Simulation summary

HSE06 on r2SCAN geometries run on InGaZnO₄ in the amorphous state, O atom (bonded to 1 Ga and 3 Zn; 3.02 Å from the defect) at an O vacancy holding one H (charge -1; as H on metal; the missing O was bonded to 1 Ga and 2 Zn; nearest metals Ga at 1.7 Å, Zn at 1.9 Å, Zn at 2.1 Å, Ga at 3.2 Å and Ga at 3.6 Å) (remark: such values missed their lab check; a learned potential made the glass; it may ionize in a larger cell; metals trap two of the electrons, and in HSE06 such forms are almost never as stable as charge +1; the sign means little, as η is near 1) finished: ¹⁷O quadrupole coupling constant (C_Q) = -3.19 MHz
r2SCAN with semicore states run on amorphous In-Ga-Zn oxide (In:Ga:Zn = 3:1:1), O atom (bonded to 3 In and 1 Ga at 2.05 to 2.55 Å), defect-free, quenched sample 2 (remark: such values missed their lab check; a learned potential made the glass) finished: ¹⁷O quadrupole coupling constant (C_Q) = -1.42 MHz